First-principles data

1. W substituting for Rh at the Σ5 (310)[001] symmetric tilt grain boundary in RhAl with the CsCl structure, substituting on the most open Rh site, one solute atom per 0.84 nm²: r²SCAN (remark: not checked against measurements) E_seg relative to a substitutional site in bulk RhAl (negative if bound) -0.88 eV